Computed values

We ran rev-vdW-DF2//r²SCAN+rVV10 on the reaction [C7H17NO2Si]H* + HfCl4 → [C7H17NO2Si]HfCl3* + HCl at a full inhibitor layer of (3-aminopropyl)triethoxysilane (bound by APTES + H* → SiC7H18NO2* + C2H6O; 1.4 per nm²), less one molecule per cell, on a-SiO₂ with an OH site density of 4.1 sites/nm² (1.45 nm² surface unit cell) (remark: not checked against measurements; one patch of a glass that a learned potential made; the slab has a lower form) and found that its reaction energy (from the separated reactants to the adsorbed products) is 0.78 eV and its reaction energy (from the separated reactants to the separated products) is 0.78 eV. We ran r²SCAN+rVV10 on the 5-cation-layer free-standing (001) slab of C2/m θ-Al₂O₃ (indexing cell: 11.8 × 2.9 × 5.6 Å, adsorbates: none) (remark: not checked against measurements) and found that its polar displacement of the cations relative to the anions in the film's middle (in-plane magnitude) is 0.039 Å and its polar displacement of the cations relative to the anions in the film's middle (out-of-plane magnitude) is 0.003 Å. We ran HSE06 hybrid DFT on P42/nmc tetragonal ZrO₂ containing 37.5% tin on the metal sites (zero stress, one Zr₂₀Sn₁₂O₆₄ special quasirandom structure (SQS)) (remark: the same calculation in r2SCAN+rVV10 missed its lab check; the tetragonal cell is distorted, and is tetragonal only on average; functionals disagree widely) and found that its mean static permittivity (at fixed strain) is 41.0, its lowest principal static permittivity (at fixed strain) is 15.8, its middle principal static permittivity (at fixed strain) is 49.6 and its highest principal static permittivity (at fixed strain) is 57.5. We ran PBEsol ΔSCF on HSE06 geometries on a Ga atom (bonded to 4 N at 1.89 to 2.32 Å and 1 H at 1.94 Å; bonded to the added H; 6.0 Å into the Al0.25Ga0.75N from the interface at the Ga face (0001) of GaN) at interstitial H (charge +1; 4.9 Å into the Al0.25Ga0.75N from the interface at the N face (000-1) of GaN) in a stack of pseudomorphic Al₀.₂₅Ga₀.₇₅N layer on a GaN(0001) substrate (remark: atoms' shifts narrowly missed their lab check; one small model of the interface; the alloy is an ordered stand-in; includes this model's interface dipole) and found that its core-level Ga 2p binding-energy shift (relative to the mean line inside the GaN without the defect) is 1.11 eV, its initial-state part of the Ga 2p shift (relative to the mean line inside the GaN without the defect) is 1.22 eV and its final-state (screening) part of the Ga 2p shift (relative to the mean line inside the GaN without the defect) is -0.11 eV. When the cell's unreacted N-H bonds (23, held in place) around the step N-H* + SiH2I2 → N-SiH2I* + HI on β-Si₃N₄(0001) functionalized with NH₂ at 6.0/nm² and NH at 6.0/nm² (1.5 nm² supercell) is calculated with PBEsol Born charges (remark: not checked against measurements; rough, from few k-points), the summed infrared intensity of their stretches (before the step, field normal to the surface) is 222 km/mol. When interstitial H near SiO₂ on polar GaN faces (a-SiO₂ on N-face GaN(0001̄), interface 2, 3.6 Å into the a-SiO₂, 1 O neighbours for q = +1, 1 Ga for q = -1) is calculated with HSE06 hybrid DFT (remark: one site in one model), the net spin moment (charge state +1) is 0.00 μB, the length of the H atom's shortest bond, to O (charge state +1) is 0.981 Å and the intrinsic atomic orbital (IAO) charge of the H atom (charge state +1) is 0.41 e. When the reaction OH* + EtOH → OEt* + H2O (EtOH = ethanol) on hydroxylated m-ZrO₂(1̄11), bridging OH coverage 4.5 nm⁻² (1.33 nm² surface unit cell, gas-phase pressure of 10 Pa) is calculated with transition-state theory on r²SCAN+rVV10 (remark: this method missed its lab check on sticking probabilities; an upper limit; no saddle was found), the log10 of the reaction probability per collision (250 °C) is -0.1. We ran r2SCAN meta-GGA on PdSn₄ (space group Ccce, no. 68) (relaxed using the r2SCAN functional, c the shortest axis and b the longest) and found that its mean Fermi velocity is 8.23 ×10⁵ m/s. We ran LAK on SrPtSn (space group Pnma, no. 62) (r2SCAN cell and atomic positions, with c > a > b) and found that its product ρλ of resistivity and mean free path (constant mean free path, along a) is 31.7 ×10⁻¹⁶ Ω m², its product ρλ of resistivity and mean free path (constant mean free path, along b) is 19.8 ×10⁻¹⁶ Ω m², its product ρλ of resistivity and mean free path (constant mean free path, along c) is 22.5 ×10⁻¹⁶ Ω m² and its product ρλ of resistivity and mean free path (constant mean free path, from the conductivity's mean over directions) is 23.7 ×10⁻¹⁶ Ω m². When SiGe:N (F-43m, N_N = 3.7×10²⁰ cm⁻³, 1.56% of Si sites) (ordered alloy, periodically repeated neutral dopants, lattice constants fixed at the undoped r2SCAN values, no SOC) is calculated with TASK on r²SCAN geometries (remark: not checked against measurements), the shift of the valence band edge on doping (aligned at the host's cores) is -0.027 eV, the spectral weight kept by the valence band edge is 97 %, the share of the valence band edge on N is 0.9 %, the shift of the conduction band edge on doping (aligned at the host's cores) is 0.014 eV, the spectral weight kept by the conduction band edge is 79 % and the share of the conduction band edge on N is 2.0 %. When the intermediate in the aqueous cleavage of the Si-N bond of Si(OPO(OH)2)(OH)2-NHSiH3 (a cluster model of nitride in phosphoric acid) by HF with H3O⁺ (3 further explicit waters, etchant at 1 mol/L, its parts already together, associative path; at this point: adduct) is calculated with B3LYP-D4/C-PCM, the Si-N distance (bond to the leaving group) is 1.980 Å, the Si-F distance (new bond) is 1.686 Å and the angle between the new bond and the bond to the leaving group is 179 degrees. When the elementary step CH₂C(O)CHCCHC* + * → CCHCCHCO* + CH₂* on Ir(111) is calculated with optB88-vdW//rev-vdW-DF2 (remark: the same calculation in rev-vdW-DF2 missed its lab check), the activation barrier from the adsorbed reactant is 1.23 eV. When the Si–O bond-breaking reaction in H₃PO₄-assisted aqueous hydrolysis of a low-k organosilicate, modeled by the Si(CH₃)₂(OH)-OSi(OH)₃ cluster (1 M etchant, 3 more waters treated explicitly, direct channel with no intermediate adduct, distinct from the lowest-lying path found) is calculated with r²SCAN-D4/SMD//B3LYP-D4 (remark: this method missed its lab check), the Gibbs energy barrier at 25 °C (largest rise from the reactants or any minimum reached first) is 101.5 kJ/mol. When adsorbed N₂ on the Si₀.₅Ge₀.₅(100)-2×1 surface with singly Cl-terminated dimers (one Cl per dimer atom) (associative (non-dissociative) adsorption at 0.82 nm⁻²) is calculated with RPBE-D3//r²SCAN+rVV10 (remark: not checked against measurements; one random arrangement of the alloy), the adsorption energy (negative if bound) is -0.10 eV. When a vacuum-separated HfO₂ (1̄11) slab containing 2 cation layers and constructed from the monoclinic structure (space group P21/c) (nothing adsorbed on either face) is calculated with r²SCAN+rVV10 (remark: not checked against measurements), the spacing between cation layers 1 and 2 (counted from the surface, mean of both faces) is 3.161 Å. We ran ωB97M-V without VV10//ωB97X-D3(BJ) on gaseous GaClBr2 (name: dibromochlorogallium) (remark: not checked against measurements) and found that its mean static electronic polarizability is 12.6 Å³. We ran r²SCAN+rVV10 on wurtzite Al0.75Sc0.25N with B on 8.33% of the cation sites (stress-free, one quasi-random Al32Sc12B4N48 cell, single domain) (remark: this method missed its lab check) and found that its piezoelectric constant d33 is 14.6 pm/V, its piezoelectric constant d31 is -5.4 pm/V, its piezoelectric constant d15 is -2.6 pm/V and its piezoelectric constant d33,f of a clamped film (along c) is 9.18 pm/V. We ran RPBE//rev-vdW-DF2 on the reaction Ti(CH3)2Cp2* → Ti(cyclo[CCHCHCHCH])(CH3)2(Cp)* + H* on Si-terminated C54-TiSi2(111) (remark: the reactant is unbound in this method, so this means little) and found that its activation barrier from the adsorbed reactant is 1.58 eV. When an In atom (bonded to 5 O at 2.06 to 2.40 Å) in amorphous oxide with a metal composition of In:Ga:Zn = 4:1:1 (quenched structure 3, no defects) is calculated with HSE06 on r²SCAN geometries (remark: such values missed their lab check, which had only other elements; a learned potential made the glass), the quadrupole coupling C_Q of ¹¹⁵In is -289 MHz. We ran r2SCAN meta-GGA on a Ga atom (neighbours O at 1.84, 1.86 and 1.91 Å; H at 1.60 Å; nearest metal Ga at 2.84 Å; 1.6 Å from the defect) at an O vacancy holding one H (charge +1; as H on metal; the missing O was bonded to 1 In and 3 Ga; nearest metals Ga at 1.6 Å, Ga at 2.3 Å, In at 2.4 Å, Ga at 2.5 Å and Ga at 3.1 Å) in amorphous oxide with a metal composition of In:Ga:Zn = 1:3:2 (remark: not checked against measurements; a learned potential made the glass; without the cell's charged background, about 0.2 eV higher per unit of positive charge; with the core hole its sign may differ) and found that its initial-state Ga 1s binding-energy shift (relative to its element's mean in the defect-free film) is 0.35 eV and its initial-state Ga 1s binding-energy shift (relative to the same atom without the defect) is 0.20 eV. We ran r2SCAN meta-GGA on diffusion of the interstitial H along the Σ13 (510)[001] symmetric tilt grain boundary in rock-salt TiN (remark: not checked against measurements) and found that its segregation energy from the same defect in bulk TiN (negative if bound) is -3.08 eV. When an In atom (bonded to 5 O at 2.09 to 2.25 Å) in amorphous In-Ga-Zn oxide (In:Ga:Zn = 3:1:1) (defect-free, quenched sample 3) is calculated with r²SCAN with semicore states (remark: such values missed their lab check, which had only other elements; a learned potential made the glass), the quadrupole coupling C_Q of ¹¹⁵In is -196 MHz. We ran r²SCAN+rVV10 on wz-Al₀.₆₇Sc₀.₃₃N with a cation-site B concentration of 16.7% ((0001) film, biaxial strain ε = +1%, one quasi-random cation arrangement in an Al₂₄Sc₁₆B₈N₄₈ cell) and found that its mean Born effective charge of Al (perpendicular to c) is 2.65 e, its mean Born effective charge of Al (along c) is 2.79 e, its mean Born effective charge of Sc (perpendicular to c) is 3.18 e, its mean Born effective charge of Sc (along c) is 3.44 e, its mean Born effective charge of B (perpendicular to c) is 2.46 e and its mean Born effective charge of B (along c) is 2.30 e. We ran GGA-PBEsol on polar orthorhombic ZrO₂ with Ge substituting for 6.25% of the cations (zero stress, one Zr₃₀Ge₂O₆₄ special quasirandom structure (SQS)) (remark: not checked against measurements) and found that its Hill bulk modulus is 190 GPa and its Hill shear modulus is 90 GPa. We ran r²SCAN+rVV10//rev-vdW-DF2 on AlCl₂I* → AlClI* + Cl* on Al/Ir-terminated IrAl(110) (remark: this method puts whole depositions too far uphill) and found that its reaction energy (each species adsorbed separately) is 0.38 eV. When the elementary step SiCl₂CH₃* + * → CH₃* + SiCl₂* on Mo(110) is calculated with optB88-vdW//rev-vdW-DF2 (remark: not checked against measurements), the reaction energy (each species adsorbed separately) is 0.11 eV. When In(NMe2)3 adsorbed on bare β-Ga2O3(010) (associative (non-dissociative) adsorption at 0.73 nm⁻²) is calculated with ωB97M-V//r²SCAN+rVV10 (remark: not checked against measurements; counts from the monomer, though the vapour can be largely dimers; the surface is metastable, as it has a lower form), the adsorption energy (negative if bound) is -6.03 eV. We ran LAK on r²SCAN geometries on a Zn atom (bonded to 4 O at 1.89 to 2.14 Å) in amorphous InGaZnO₄ generated with a cooling rate of 270 K/ps (quenched structure 2, no defects) (remark: such values missed their lab check; a learned potential made the glass) and found that its quadrupole coupling C_Q of ⁶⁷Zn is 26.3 MHz. We ran r²SCAN ΔSCF on r²SCAN+rVV10 geometries on a Ti atom (bonded to 4 I, and to O and 2 Ru of the surface) of intact adsorbed TiI4 on Ru(0001), with a quarter layer of O in hcp hollows (2×2) (coverage 0.99 per nm²) (remark: not checked against measurements; partly dissociated, with a bond stretched by over 18%; at best metastable, as a reacted form is lower; a bond of the surface opens; less sure for a transition metal in a compound) and found that its core-level Ti 2p3/2 binding-energy shift (relative to Ti bonded to 4 I in gaseous titanium tetraiodide, after adding the adsorbate-free surface's work function) is -2.99 eV, its initial-state part of the Ti 2p3/2 shift (relative to Ti bonded to 4 I in gaseous titanium tetraiodide, after adding the adsorbate-free surface's work function) is -0.38 eV and its final-state (screening) part of the Ti 2p3/2 shift (relative to Ti bonded to 4 I in gaseous titanium tetraiodide, after adding the adsorbate-free surface's work function) is -2.61 eV. We ran transition-state theory on rev-vdW-DF2//r²SCAN+rVV10 (no better than guessing on published processes) on the initial uptake of tricarbonyl(trimethylenemethane)ruthenium after the inhibitor benzenethiol (100 Pa; a layer with a one-molecule gap in each cell wherever it stays) on bare Ru(0001) vs. a-SiO₂ (4.1 OH/nm²) (precursor gas at 10 Pa) (remark: this method missed its lab check on sticking probabilities; first steps on ideal surfaces, not a film's selectivity; one patch of a glass that a learned potential made; the reference surface relaxed to a lower form; the slab has a lower form; this approach missed its lab check on selectivity; uptake on Ru(0001) may be too high) and found that its log10 of the uptake rate on Ru(0001) over that on SiO2 (150 °C) is 8.7. When Pt incorporated on the Ga sublattice (PtGa) in wurtzite GaN (total spin moment of 2 μB in the +1 charge state and 3 μB in the 0 charge state) is calculated with HISS (remark: such barriers missed their lab check, and real ones can be far lower), the classical capture barrier from the configuration-coordinate curves (electron capture at charge +1) is 1.74 eV, the Marcus capture barrier (electron capture at charge +1) is 2.08 eV and the Marcus capture barrier (hole capture at charge 0) is 0.13 eV. When chlorine substituting for oxygen in amorphous indium zinc oxide with In:Zn = 2:1 (O site originally coordinated by two Zn at 1.96 and 2.04 Å and two In at 2.13 and 2.20 Å) is calculated with DD-PBE0 (remark: a learned potential made the glass; not checked against measurements; one site in one model), the reaction energy of filling the O vacancy (negative if favourable) (from ½Cl2, charge 0 when empty and +1 when filled, Fermi level at the conduction band minimum) is -1.53 eV and the reaction energy of filling the O vacancy (negative if favourable) (from ½Cl2, charge +2 when empty and +1 when filled, Fermi level at the conduction band minimum) is -1.47 eV.